Crystal  Symmetry  Functional  Result
RhPS  P213  r²SCAN  elastic constant (C11) 386 GPa; elastic constant (C12) 67.3 GPa; elastic constant (C44) 93.6 GPa
TiNb5Mn6  Immm  r²SCAN  resistivity times mean free path along worst axis 16.0 ×10⁻¹⁶ Ω m²
NiFe2U  P4/mmm, #123  r²SCAN  mean Bader charge (U) 0.77 e; mean Bader charge (Fe) -0.13 e; mean Bader charge (Ni) -0.52 e
ZnZr6Te2  P-62m, #189  r²SCAN  volume 21.8 Å³/atom
V2TiB6  P6/mmm, #191  r²SCAN  formation energy -0.88 eV/atom
PbIrGd2  P4/mmm, #123  r²SCAN  sizes of spin moments (with spin-orbit coupling, Gd) 7.13 μB; sizes of spin moments (with spin-orbit coupling, Ir) 0.37 μB
NiMoCaP2  I-4m2, #119  r²SCAN  bulk modulus 80 GPa
CrAgRbBr6  P312, #149  r2SCAN+U+rVV10  site moments (Ag) -0.28 μB; site moments (Cr) 2.90 μB; site moments (Br) -0.11 μB